Simulation summary

When Ti at the Σ7 (321)[-111] symmetric tilt grain boundary in bcc Mo (one solute atom per 0.93 nm²) is calculated with RPBE (remark: only its sign in r2SCAN was checked against measurements), the Rice-Wang change in work of separation per solute atom, solute at its most stable site on either fracture surface (negative if embrittling) is -0.04 eV.
When Mg at the Σ13 (510)[001] symmetric tilt grain boundary in fcc Cu (areal solute density 1/0.98 nm⁻²) is calculated with RPBE (remark: only its sign in r2SCAN was checked against measurements), the Rice-Wang change in work of separation per solute atom, solute at its most stable site on either fracture surface (negative if embrittling) is 0.33 eV.
We ran PBEsol on Cu on Si sites at the (211) twin boundary in C11b WSi2 (areal solute density 1/0.85 nm⁻²) (remark: not checked against measurements) and found that its Rice-Wang change in work of separation per solute atom, solute at its most stable site on either fracture surface (negative if embrittling) is 0.44 eV.
When interstitial N at the (211) twin boundary in θ-CuAl2 (areal solute density 1/0.74 nm⁻²) is calculated with RPBE (remark: not checked against measurements), the Rice-Wang change in work of separation per solute atom, solute at its most stable site on either fracture surface (negative if embrittling) is 0.32 eV.
When H in the symmetric tilt Σ3(111)/[1-10] GB of fcc Ir (areal solute density 1/0.77 nm⁻²) is calculated with r2SCAN (remark: only its sign was checked against measurements), the Rice-Wang change in work of separation per solute atom, solute at its most stable site on either fracture surface (negative if embrittling) is -1.62 eV and the ΔW_sep (solute at its lowest-energy fracture-surface site) is -0.34 J/m^2.
We ran PBEsol on S segregated to the coincidence interface between Cu(111) and C-terminated 3C-SiC(-1-1-1) (Γ = 1/0.72 atoms/nm², 13:9 interface supercell, twisted by 13.9°, SiC lattice strained -1.4% and -1.4%) (remark: the same calculation in r2SCAN missed its lab check; an idealized interface, with no sites tried inside the SiC; includes a transfer of charge that parted faces wouldn't have) and found that its Δ(2γ_int) per solute atom in the Rice-Wang model, solute on the SiC fracture surface (negative = embrittling) is -1.11 eV.
When the interfacial carbon interstitial in coincidence-matched C54-TiSi2(001)/TiN(111) with the TiN slab terminated by Ti (one solute atom per 1.38 nm², matched at 7:19 surface cells, rotated by 4.2°, TiN strained by -3.1% and -3.6%, with a the shortest axis and c the longest) is calculated with RPBE (remark: the same calculation in r2SCAN missed its lab check; an idealized interface, with no sites tried inside the TiN; the host has moments that may be an artifact; the interface was relaxed in a higher electronic state; the conductor would break within itself first), the Δ(2γ_int) per solute atom in the Rice-Wang model, solute on the TiN fracture surface (negative = embrittling) is 0.30 eV.
When interstitial F at the coincidence interface of Si-terminated NiSi2(111) with Ti-terminated TiN(111) (one solute atom per 0.88 nm², matched at 7:12 surface cells, rotated by 10.9°, TiN strained by -2.8% and -2.8%) is calculated with r2SCAN (remark: this method missed its lab check; an idealized interface, with no sites tried inside the TiN; the conductor would break within itself first), the Δ(2γ_int) per solute atom in the Rice-Wang model, solute on the TiN fracture surface (negative = embrittling) is -2.52 eV and the segregation-induced change in W_sep per unit area (solute staying on the TiN fracture surface) is -0.46 J/m^2.
When Ru-segregated Mo(001)/TiN(001) coincidence interface (Γ = 1/0.79 atoms/nm², 8:9 interface supercell, twisted by 45°, TiN lattice strained -0.7% and -0.7%) is calculated with PBEsol (remark: the same calculation in r2SCAN missed its lab check; an idealized interface, with no sites tried inside the TiN), the Δ(2γ_int) per solute atom in the Rice-Wang model, solute on the TiN fracture surface (negative = embrittling) is 4.54 eV.
When interstitial F at the coincidence interface of C54 TiSi2(001) with Ru(0001) (interface of 1:3 surface cells with one solute atom in each 0.79 nm², lattices rotated 29.9° relative to each other, Ru strain components 2% and 1.4%, shortest cell edge a and longest c) is calculated with PBEsol (remark: the same calculation in r2SCAN missed its lab check; an idealized interface, with no sites tried inside the Ru; the conductor would break within itself first), the Δ(2γ_int) per solute atom in the Rice-Wang model, solute on the TiSi2 fracture surface (negative = embrittling) is -4.19 eV.
We ran r2SCAN on Th at the coincidence interface of Ir(111) with Ti(0001) (one solute atom per 1.02 nm², matched at 16:13 surface cells, rotated by 13.9°, Ti strained by 2.7% and 2.7%) (remark: this method missed its lab check; an idealized interface, with no sites tried inside the Ti; the interface's composition is only metastable; a lower structure may exist; the conductor would break within itself first) and found that its Rice-Wang embrittlement energy per solute atom, signed negative for embrittlers and positive for cohesion enhancers, solute ending up on the Ti fracture surface is 0.52 eV and its Δ(2γ_int), solute on the Ti fracture surface is 0.08 J/m^2.
When O at the Cu(111)/TaN(0001) coincidence interface with N-terminated WC-type TaN (Γ = 1/0.66 atoms/nm², 4:3 interface supercell, twisted by 30°, TaN lattice strained -0.6% and -0.6%) is calculated with RPBE (remark: the same calculation in r2SCAN missed its lab check; an idealized interface, with no sites tried inside the TaN; the fracture surfaces are metastable), the Δ(2γ_int) per solute atom in the Rice-Wang model, solute on the TaN fracture surface (negative = embrittling) is -3.59 eV.